At the r2SCANh level, Ti8GeO3(CO3)15 [P1] shows a calculated bandgap of 3.4 eV. According to r2SCAN+rVV10, against HSE06's band edges, interstitial Al in trigonal Te [P3121] has a donor ionization energy ΔE$_{D}$ from the conduction band edge of 0.27 eV, an acceptor level above the VBM of 0.34 eV and an ionization energy of the deepest defect level, measured from the nearer band edge of 0.27 eV. According to DFT (r2SCAN), LiMgPdAl [F-43m] has a shear modulus of elasticity of 46 GPa and a Young modulus of 117 GPa. According to DFT (r2SCAN), a Mo$_{3}$Al$_{2}$N(310) slab [P4$_{1}$32] has a γ$_{surf}$ of 1.9 J/m^2.